DFT results

- rhombohedral GaBAs₂ (R3m, no. 160), neutral arsenic on the boron site (As_B), 28-atom simulation cell: DFT-r2SCAN theoretical widest gap near the Fermi level 0.769 eV, theoretical gap between filled and empty levels 0.769 eV
- monoclinic MgZn₅S₆ (Cm, no. 8), neutral sulfur monovacancy (V_S) (site 1 of 6), 36-atom simulation cell: B3LYP theoretical widest gap near the Fermi level 3.514 eV, theoretical gap between filled and empty levels 3.514 eV